Computed values

compound; system; theory; remark; Zn 2p XPS BE shift variability between sites (1 SD, n = 14) [eV]; Zn 2p ⟨ΔE_b⟩ over the 9 sites with bonds to 4 O (zero at the mean Zn binding energy of the film without defects) [eV]; Zn 2p ⟨ΔE_b⟩ over the 3 sites with bonds to 5 O (zero at the mean Zn binding energy of the film without defects) [eV]
amorphous indium-zinc oxide (1:2 In:Zn); random atom, defect-free; r²SCAN ΔSCF; "not checked against measurements; a learned potential made the glass"; 0.22; 0.07; -0.04